Formula	Symmetry	Method	Hole eff. mass (directional harmonic avg.) [m_e]	Shear modulus (VRH average) [GPa]	E$_{Hill}$ [GPa]	Highest Gamma-point phonon wavenumber of the calculated cell [1/cm]	Mixing energy relative to Au$_3$NbSe$_3$Te and Au$_3$NbS$_3$Te in the R3m structure [meV per atom]	Poisson's ratio (Hill)
Au$_3$NbSe$_2$STe	Cm	PBEsol	0.375	19.67	50.12	372.9	-2.218	0.274